Calculated properties

DFT (PBEsol) gives PdSnSb2 (Cmmm) a density of states within about 0.2 eV of the Fermi level of 0.544 states/eV per atom, a mean Fermi velocity of 7.851 10⁵ m/s, a shear modulus (Hill average) of 19.59 GPa, a Young's modulus (Hill average) of 53.92 GPa, a Poisson's ratio (Hill average) of 0.376 and a longitudinal speed of sound in a polycrystal of 3.497 km/s. DFT (LDA) gives Ag2Ni3Sn2 (R-3m) a density of states within about 0.2 eV of the Fermi level of 0.465 states/eV per atom.